Relaxed structures from a DFT study of the ligand transfer F* + SOCl2 → Cl* + SOFCl, which hands Cl to the added Zr atom (originally bonded to 6 F) on β-ZrF4(100) with one added ZrF4 unit

They can include metastable forms and reference structures, such as a clean host or a free molecule. Learned potentials proposed many of the starting structures, and made any amorphous part.

A slab (Cl2F132OSZr33), relaxed in r2SCAN+rVV10 with the first 54 atoms held:
169
Lattice="12.5928 0 0 3.1541 12.1914 0 0 0 30" pbc="T T F"
F 8.293 0.229 6.013
F 3.203 1.425 6
F 3.574 6.325 6.014
F 11.076 7.521 6
F 10.513 4.226 6.604
F 6.764 6.041 6.618
F 5.794 10.322 6.604
F 14.638 12.137 6.618
F 1.495 4.386 6.896
F 9.369 10.482 6.896
F 5.878 0.895 7.079
F 13.751 6.991 7.079
F 4.005 3.724 7.285
F 11.879 9.819 7.285
Zr 4.113 1.719 7.613
Zr 2.83 5.574 7.57
Zr 11.987 7.815 7.613
Zr 10.704 11.67 7.57
F 10.845 2.102 8.087
F 6.126 8.197 8.088
F 8.74 5.354 8.188
F 4.021 11.45 8.188
F 11.486 5.972 8.32
F 6.767 12.068 8.32
F 4.787 5.819 8.4
F 12.66 11.915 8.4
Zr 11.532 0.152 8.48
Zr 10.416 4.125 8.471
Zr 6.812 6.248 8.48
Zr 5.697 10.221 8.471
F 7.436 0.999 9.049
F 2.662 2.151 9
F 2.717 7.094 9.049
F 10.536 8.247 9.001
F 0.376 1.393 9.327
F 5.309 2.244 9.284
F 8.855 3.015 9.265
F 12.305 3.808 9.312
F 6.688 4.335 9.289
F 8.249 7.488 9.327
F 13.182 8.34 9.285
F 4.135 9.111 9.265
F 7.586 9.904 9.312
F 14.561 10.431 9.289
F 2.225 4.56 9.396
F 10.1 10.656 9.396
F 10.72 0.757 10.428
Zr 7.088 2.545 10.386
Zr 1.327 2.974 10.4
F 10.132 5.055 10.414
F 6.001 6.853 10.428
Zr 2.369 8.641 10.386
Zr 9.201 9.069 10.4
F 5.413 11.15 10.414
F 6.23 0.955 11.429
F 14.046 7.058 11.423
F 11.033 9.427 11.396
F 1.848 1.198 11.455
F 8.647 1.632 11.487
F 3.08 3.38 11.506
F 5.626 3.523 11.533
F 8.04 4.034 11.472
F 13.403 4.648 11.539
F 9.695 7.295 11.47
F 3.921 7.734 11.51
F 7.537 8.55 11.531
F 3.319 10.141 11.468
F 12.288 2.456 11.562
F 13.52 9.569 11.595
F 8.668 10.704 11.577
F 12.232 0.099 12.34
Zr 9.381 5.378 12.348
F 7.481 6.167 12.348
Zr 4.669 11.486 12.342
Zr 10.606 1.462 12.362
F 10.304 3.481 12.375
Zr 5.893 7.559 12.37
F 5.57 9.587 12.404
F 6.674 11.777 12.75
F 5.083 5.701 12.819
F 11.388 5.683 12.791
F 13.012 11.779 12.8
F 10.605 11.36 12.945
F 4.623 1.798 13.025
Zr 12.127 9.929 13.136
Zr 4.309 3.806 13.174
F 2.681 5.169 13.233
Zr 13.398 5.993 13.162
F 12.435 7.897 13.231
Zr 8.682 12.108 13.157
F 2.233 7.471 13.796
F 10.348 9.018 13.758
F 1.505 0.615 13.983
F 9.26 1.787 13.969
F 2.692 2.761 14.045
F 6.262 3.576 14.041
F 13.077 3.977 13.975
F 8.673 4.292 14.038
F 9.342 6.687 13.984
F 7.18 7.986 14.005
F 6.85 1.172 14.134
F 11.777 1.833 14.076
F 4.659 7.939 14.053
F 3.872 10.403 14.056
F 13.967 9.782 14.169
F 8.423 10.342 14.197
F 4.616 0.417 15.047
Zr 0.967 2.305 15.117
F 4.206 4.453 15.133
F 12.949 6.199 15.104
Zr 8.92 8.402 15.109
Zr 3.047 8.798 15.093
F 11.772 10.791 15.098
Zr 7.853 2.718 15.172
F 10.847 7.641 15.732
F 3.511 6.921 16.076
F 12.741 0.661 16.176
F 8.248 0.916 16.231
F 1.898 3.859 16.194
F 14.01 8.198 16.196
F 7.298 9.204 16.187
F 2.525 1.438 16.345
F 6.105 2.31 16.341
F 9.59 3.054 16.256
F 12.167 3.079 16.447
F 7.497 4.384 16.397
F 4.656 9.151 16.439
F 9.778 9.761 16.393
F 15.093 10.369 16.439
F 8.382 6.947 16.476
Zr 4.497 1.196 16.992
Zr 3.334 5.11 17.038
F 9.276 12.01 17.021
F 5.417 5.45 17.128
Zr 12.383 7.253 17.129
Zr 11.159 11.194 17.086
F 11.455 5.429 17.177
F 12.192 9.435 17.183
F 6.78 11.513 17.322
F 14.074 5.95 17.399
F 3.999 3.152 17.476
F 13.147 11.787 17.462
Zr 7.3 5.782 17.938
F 6.235 7.586 17.949
Zr 6.077 9.671 17.862
Zr 15.157 11.832 17.861
Zr 10.793 3.565 18.001
F 4.473 11.176 18.051
F 9.202 4.973 18.21
F 10.531 7.65 18.19
F 11.779 1.55 18.415
F 7.971 9.522 18.659
O 7.874 0.48 18.82
F 4.786 1.072 18.873
F 3.516 5.346 18.896
F 12.954 7.64 18.894
F 10.559 10.182 18.877
F 9.513 2.562 18.99
F 11.924 4.093 19.419
F 6.691 4.753 19.39
F 8.203 7.032 19.429
F 14.823 11.051 19.545
F 5.5 9.439 19.644
Zr 9.556 8.556 19.777
S 7.313 0.333 20.184
Cl 7.11 2.217 20.863
F 10.574 7.516 20.972
F 9.064 9.799 21.137
Cl 12.048 11.875 21.321

A slab (Cl2F132OSZr33), relaxed in r2SCAN+rVV10 with the first 54 atoms held:
169
Lattice="12.5928 0 0 3.1541 12.1914 0 0 0 30" pbc="T T F"
F 8.293 0.229 6.013
F 3.203 1.425 6
F 3.574 6.325 6.014
F 11.076 7.521 6
F 10.513 4.226 6.604
F 6.764 6.041 6.618
F 5.794 10.322 6.604
F 14.638 12.137 6.618
F 1.495 4.386 6.896
F 9.369 10.482 6.896
F 5.878 0.895 7.079
F 13.751 6.991 7.079
F 4.005 3.724 7.285
F 11.879 9.819 7.285
Zr 4.113 1.719 7.613
Zr 2.83 5.574 7.57
Zr 11.987 7.815 7.613
Zr 10.704 11.67 7.57
F 10.845 2.102 8.087
F 6.126 8.197 8.088
F 8.74 5.354 8.188
F 4.021 11.45 8.188
F 11.486 5.972 8.32
F 6.767 12.068 8.32
F 4.787 5.819 8.4
F 12.66 11.915 8.4
Zr 11.532 0.152 8.48
Zr 10.416 4.125 8.471
Zr 6.812 6.248 8.48
Zr 5.697 10.221 8.471
F 7.436 0.999 9.049
F 2.662 2.151 9
F 2.717 7.094 9.049
F 10.536 8.247 9.001
F 0.376 1.393 9.327
F 5.309 2.244 9.284
F 8.855 3.015 9.265
F 12.305 3.808 9.312
F 6.688 4.335 9.289
F 8.249 7.488 9.327
F 13.182 8.34 9.285
F 4.135 9.111 9.265
F 7.586 9.904 9.312
F 14.561 10.431 9.289
F 2.225 4.56 9.396
F 10.1 10.656 9.396
F 10.72 0.757 10.428
Zr 7.088 2.545 10.386
Zr 1.327 2.974 10.4
F 10.132 5.055 10.414
F 6.001 6.853 10.428
Zr 2.369 8.641 10.386
Zr 9.201 9.069 10.4
F 5.413 11.15 10.414
F 6.181 0.975 11.449
F 14.044 7.053 11.422
F 11.027 9.449 11.406
F 1.845 1.196 11.453
F 8.635 1.626 11.484
F 3.104 3.365 11.479
F 8.037 4.036 11.464
F 9.708 7.302 11.464
F 3.921 7.738 11.507
F 3.323 10.14 11.469
F 8.677 10.729 11.55
F 12.291 2.45 11.569
F 5.622 3.492 11.551
F 13.407 4.633 11.553
F 7.552 8.555 11.552
F 13.521 9.566 11.585
Zr 9.383 5.386 12.34
F 7.492 6.174 12.327
Zr 4.67 11.485 12.343
F 12.225 0.092 12.35
Zr 10.606 1.461 12.364
F 10.304 3.481 12.366
Zr 5.897 7.56 12.369
F 5.586 9.591 12.406
F 5.083 5.7 12.795
F 11.387 5.69 12.769
F 6.675 11.808 12.768
F 12.994 11.777 12.775
F 10.59 11.346 13.012
Zr 12.14 9.924 13.14
F 4.61 1.795 13.201
Zr 4.299 3.812 13.162
F 2.68 5.185 13.199
Zr 13.389 5.995 13.168
F 12.439 7.897 13.218
Zr 8.688 12.094 13.173
F 2.217 7.451 13.807
F 10.371 9.012 13.775
F 2.602 2.813 13.947
F 1.499 0.615 13.978
F 6.893 1.259 14.013
F 9.284 1.784 13.966
F 6.251 3.652 14.044
F 13.036 4.022 14.017
F 8.661 4.312 14.003
F 9.363 6.707 13.989
F 4.644 7.924 14.033
F 7.149 7.912 14.043
F 8.333 10.224 14.05
F 11.794 1.831 14.086
F 14.009 9.78 14.132
F 3.898 10.395 14.053
Zr 0.98 2.321 15.102
Zr 7.832 2.741 15.128
F 4.155 4.44 15.119
F 12.892 6.241 15.11
Zr 8.903 8.43 15.097
Zr 3.052 8.785 15.079
F 11.841 10.736 15.1
F 4.92 0.224 15.178
F 10.816 7.747 15.825
F 9.613 3.099 16.121
F 3.491 6.925 16.074
F 0.274 0.692 16.224
F 8.17 0.924 16.211
F 2.69 1.44 16.186
F 1.901 3.821 16.23
F 13.977 8.227 16.191
F 7.318 9.216 16.2
F 6.085 2.327 16.299
F 9.736 10.001 16.258
F 7.505 4.39 16.378
F 4.69 9.131 16.402
F 15.174 10.34 16.415
F 12.161 3.062 16.465
F 8.383 6.97 16.475
Zr 3.344 5.105 17.038
F 13.269 11.841 16.995
Zr 4.545 1.187 17.074
F 5.415 5.46 17.074
Zr 11.21 11.206 17.083
F 11.498 5.411 17.227
Zr 12.389 7.252 17.159
F 12.207 9.472 17.307
F 6.817 11.486 17.305
F 14.078 5.942 17.375
F 6.278 0.015 17.515
F 4.03 3.173 17.484
Zr 15.131 11.838 17.793
Zr 10.7 3.541 17.936
Zr 7.287 5.785 17.917
F 6.214 7.581 17.939
Zr 6.042 9.672 17.862
F 4.455 11.196 18.056
F 9.212 5.025 18.159
F 10.569 7.628 18.269
F 11.623 1.528 18.404
F 9.229 2.534 18.645
F 7.886 9.483 18.71
F 10.357 10.169 18.789
F 3.539 5.398 18.887
F 13.019 7.619 18.907
F 4.415 1.121 18.959
O 11.902 12.122 19.043
F 6.714 4.656 19.305
F 8.176 7.008 19.435
F 14.649 11.018 19.426
F 11.619 3.973 19.533
F 5.379 9.401 19.61
Zr 9.503 8.555 19.798
S 11.482 12.095 20.461
F 10.51 7.525 21.024
F 8.978 9.783 21.159
Cl 12.178 10.329 21.23
Cl 9.599 1.178 21.388

A slab (ClF131Zr33), relaxed in r2SCAN+rVV10 with the first 54 atoms held:
165
Lattice="12.5928 0 0 3.1541 12.1914 0 0 0 30" pbc="T T F"
F 8.293 0.229 6.013
F 3.203 1.425 6
F 3.574 6.325 6.014
F 11.076 7.521 6
F 10.513 4.226 6.604
F 6.764 6.041 6.618
F 5.794 10.322 6.604
F 14.638 12.137 6.618
F 1.495 4.386 6.896
F 9.369 10.482 6.896
F 5.878 0.895 7.079
F 13.751 6.991 7.079
F 4.005 3.724 7.285
F 11.879 9.819 7.285
Zr 4.113 1.719 7.613
Zr 2.83 5.574 7.57
Zr 11.987 7.815 7.613
Zr 10.704 11.67 7.57
F 10.845 2.102 8.087
F 6.126 8.197 8.088
F 8.74 5.354 8.188
F 4.021 11.45 8.188
F 11.486 5.972 8.32
F 6.767 12.068 8.32
F 4.787 5.819 8.4
F 12.66 11.915 8.4
Zr 11.532 0.152 8.48
Zr 10.416 4.125 8.471
Zr 6.812 6.248 8.48
Zr 5.697 10.221 8.471
F 7.436 0.999 9.049
F 2.662 2.151 9
F 2.717 7.094 9.049
F 10.536 8.247 9.001
F 0.376 1.393 9.327
F 5.309 2.244 9.284
F 8.855 3.015 9.265
F 12.305 3.808 9.312
F 6.688 4.335 9.289
F 8.249 7.488 9.327
F 13.182 8.34 9.285
F 4.135 9.111 9.265
F 7.586 9.904 9.312
F 14.561 10.431 9.289
F 2.225 4.56 9.396
F 10.1 10.656 9.396
F 10.72 0.757 10.428
Zr 7.088 2.545 10.386
Zr 1.327 2.974 10.4
F 10.132 5.055 10.414
F 6.001 6.853 10.428
Zr 2.369 8.641 10.386
Zr 9.201 9.069 10.4
F 5.413 11.15 10.414
F 14.054 7.055 11.426
F 11.029 9.436 11.401
F 6.184 0.983 11.455
F 1.845 1.196 11.455
F 8.639 1.621 11.486
F 3.101 3.364 11.49
F 8.04 4.023 11.467
F 9.711 7.304 11.457
F 3.922 7.734 11.508
F 7.547 8.558 11.549
F 3.326 10.137 11.476
F 8.678 10.732 11.541
F 12.29 2.456 11.567
F 5.621 3.497 11.556
F 13.412 4.635 11.558
F 13.522 9.578 11.575
F 12.233 0.097 12.345
Zr 9.382 5.384 12.332
F 7.491 6.167 12.292
Zr 10.609 1.466 12.366
F 10.303 3.482 12.366
Zr 5.89 7.558 12.367
F 5.586 9.597 12.422
Zr 4.675 11.488 12.35
F 5.09 5.702 12.821
F 11.389 5.684 12.773
F 6.683 11.818 12.766
F 13.01 11.78 12.781
F 10.601 11.349 12.969
Zr 12.145 9.925 13.118
F 4.629 1.798 13.213
Zr 4.301 3.809 13.175
F 2.686 5.187 13.212
Zr 13.393 5.994 13.172
F 12.438 7.894 13.19
Zr 8.7 12.095 13.173
F 2.216 7.459 13.823
F 10.409 9.036 13.82
F 1.499 0.609 13.992
F 9.294 1.799 13.973
F 2.605 2.806 13.96
F 13.047 4.03 14.04
F 8.661 4.327 14.011
F 9.352 6.717 13.95
F 7.142 7.877 14.018
F 4.638 7.951 14.046
F 8.348 10.213 14.027
F 6.918 1.231 14.058
F 11.801 1.835 14.088
F 6.268 3.635 14.054
F 3.87 10.405 14.068
F 13.971 9.765 14.152
Zr 0.978 2.311 15.13
F 4.178 4.427 15.131
F 12.878 6.262 15.11
Zr 8.886 8.404 15.083
Zr 3.045 8.798 15.107
F 11.846 10.845 15.072
F 4.926 0.22 15.166
Zr 7.852 2.757 15.151
F 10.756 7.664 15.794
F 9.624 3.142 16.132
F 3.515 6.904 16.059
F 7.239 9.189 16.1
F 8.272 0.923 16.249
F 2.689 1.436 16.193
F 1.92 3.805 16.242
F 14.034 8.206 16.229
F 0.246 0.69 16.261
F 6.132 2.304 16.322
F 9.7 9.966 16.255
F 7.502 4.393 16.428
F 15.035 10.436 16.413
F 12.163 3.07 16.486
F 8.355 6.965 16.47
F 4.605 9.15 16.488
Zr 11.181 11.182 17.008
Zr 4.551 1.196 17.064
Zr 3.353 5.11 17.051
F 5.429 5.492 17.127
Zr 12.37 7.235 17.129
F 12.146 9.411 17.09
F 6.842 11.486 17.217
F 11.457 5.41 17.264
F 14.07 5.92 17.36
F 6.299 0.003 17.491
F 4.064 3.176 17.479
F 13.074 11.763 17.665
Zr 6.114 9.693 17.842
Zr 15.163 11.814 17.896
Zr 10.713 3.501 17.983
Zr 7.311 5.812 17.976
F 6.235 7.618 17.996
F 4.499 11.186 18.035
F 9.185 4.948 18.25
F 10.581 7.723 18.227
F 11.723 1.522 18.446
F 8.085 9.527 18.443
F 9.305 2.372 18.626
F 13.054 7.685 18.832
F 4.38 1.076 18.933
F 3.514 5.384 18.902
F 10.655 10.355 18.874
F 6.682 4.787 19.41
F 8.286 7.114 19.401
F 11.635 3.985 19.554
F 14.927 10.987 19.563
F 5.707 9.576 19.674
Zr 9.574 8.712 19.769
F 8.733 9.875 20.993
Cl 10.91 7.654 21.359

A slab (Cl2F132OSZr33), relaxed in r2SCAN+rVV10 with the first 54 atoms held:
169
Lattice="12.5928 0 0 3.1541 12.1914 0 0 0 30" pbc="T T F"
F 8.293 0.229 6.013
F 3.203 1.425 6
F 3.574 6.325 6.014
F 11.076 7.521 6
F 10.513 4.226 6.604
F 6.764 6.041 6.618
F 5.794 10.322 6.604
F 14.638 12.137 6.618
F 1.495 4.386 6.896
F 9.369 10.482 6.896
F 5.878 0.895 7.079
F 13.751 6.991 7.079
F 4.005 3.724 7.285
F 11.879 9.819 7.285
Zr 4.113 1.719 7.613
Zr 2.83 5.574 7.57
Zr 11.987 7.815 7.613
Zr 10.704 11.67 7.57
F 10.845 2.102 8.087
F 6.126 8.197 8.088
F 8.74 5.354 8.188
F 4.021 11.45 8.188
F 11.486 5.972 8.32
F 6.767 12.068 8.32
F 4.787 5.819 8.4
F 12.66 11.915 8.4
Zr 11.532 0.152 8.48
Zr 10.416 4.125 8.471
Zr 6.812 6.248 8.48
Zr 5.697 10.221 8.471
F 7.436 0.999 9.049
F 2.662 2.151 9
F 2.717 7.094 9.049
F 10.536 8.247 9.001
F 0.376 1.393 9.327
F 5.309 2.244 9.284
F 8.855 3.015 9.265
F 12.305 3.808 9.312
F 6.688 4.335 9.289
F 8.249 7.488 9.327
F 13.182 8.34 9.285
F 4.135 9.111 9.265
F 7.586 9.904 9.312
F 14.561 10.431 9.289
F 2.225 4.56 9.396
F 10.1 10.656 9.396
F 10.72 0.757 10.428
Zr 7.088 2.545 10.386
Zr 1.327 2.974 10.4
F 10.132 5.055 10.414
F 6.001 6.853 10.428
Zr 2.369 8.641 10.386
Zr 9.201 9.069 10.4
F 5.413 11.15 10.414
F 6.16 0.97 11.429
F 14.037 7.05 11.414
F 11.029 9.465 11.398
F 1.849 1.198 11.453
F 8.63 1.618 11.496
F 3.115 3.374 11.465
F 8.042 4.025 11.476
F 9.711 7.3 11.465
F 3.919 7.733 11.508
F 7.555 8.55 11.548
F 3.325 10.136 11.47
F 12.292 2.445 11.57
F 5.63 3.485 11.563
F 13.41 4.627 11.558
F 13.521 9.568 11.582
F 8.682 10.726 11.555
F 12.223 0.084 12.341
Zr 9.386 5.385 12.343
F 7.493 6.163 12.322
Zr 4.671 11.485 12.343
Zr 10.605 1.457 12.366
F 10.306 3.476 12.359
Zr 5.897 7.558 12.364
F 5.59 9.589 12.395
F 5.081 5.701 12.794
F 11.387 5.69 12.764
F 6.676 11.811 12.772
F 12.988 11.78 12.791
F 10.588 11.358 13.042
Zr 12.134 9.918 13.14
F 4.591 1.801 13.218
Zr 4.293 3.817 13.161
F 2.683 5.198 13.197
Zr 13.389 6.001 13.163
F 12.427 7.896 13.21
Zr 8.691 12.104 13.164
F 10.335 9.003 13.727
F 2.217 7.463 13.785
F 6.9 1.335 13.92
F 2.559 2.834 13.897
F 1.489 0.613 13.978
F 9.315 1.801 14.004
F 13.019 4.046 14.027
F 8.705 4.29 14.038
F 9.36 6.693 13.995
F 4.654 7.924 14.036
F 7.158 7.902 14.02
F 3.917 10.388 14.049
F 11.804 1.816 14.08
F 6.243 3.69 14.063
F 14.018 9.774 14.113
F 8.325 10.239 14.052
Zr 0.976 2.334 15.091
Zr 7.818 2.738 15.124
F 4.124 4.4 15.13
F 12.907 6.271 15.104
Zr 8.897 8.439 15.082
Zr 3.054 8.779 15.069
F 11.83 10.641 15.103
F 5.003 0.24 15.179
F 10.826 7.784 15.794
F 3.472 6.887 16.03
F 8.074 0.815 16.1
F 2.755 1.472 16.093
F 7.258 9.205 16.134
F 13.997 8.251 16.213
F 0.351 0.728 16.279
F 6.111 2.339 16.331
F 1.876 3.795 16.268
F 7.507 4.439 16.337
F 9.699 9.996 16.286
F 15.184 10.388 16.343
F 9.482 2.92 16.356
F 12.089 3.072 16.397
F 8.386 6.997 16.477
F 4.646 9.087 16.45
F 13.251 11.826 16.938
Zr 3.332 5.099 17.045
Zr 4.541 1.186 17.068
F 5.408 5.474 17.078
Zr 12.383 7.268 17.15
Zr 11.184 11.193 17.09
F 11.468 5.434 17.159
F 6.755 11.497 17.209
F 12.203 9.473 17.329
F 14.069 5.941 17.363
F 4.043 3.174 17.5
F 6.237 0.01 17.557
Zr 6.06 9.68 17.844
Zr 15.108 11.835 17.759
Zr 7.295 5.798 17.902
Zr 10.755 3.591 17.975
F 6.222 7.588 17.971
F 9.225 5.034 18.122
F 4.402 11.136 18.09
F 10.557 7.635 18.239
F 11.559 1.525 18.344
F 7.968 9.507 18.543
O 8.715 0.102 18.912
F 4.259 1.077 18.938
F 3.533 5.411 18.89
F 13.012 7.599 18.901
F 10.413 10.219 18.856
F 9.452 2.745 19.128
F 11.998 4.014 19.335
F 6.751 4.635 19.276
F 8.223 7.015 19.422
F 14.539 11.087 19.403
F 5.562 9.485 19.653
Zr 9.502 8.605 19.781
S 8.693 0.492 20.335
Cl 6.805 1.131 20.694
F 10.707 7.801 20.995
F 8.678 9.64 21.144
Cl 11.866 10.943 21.422
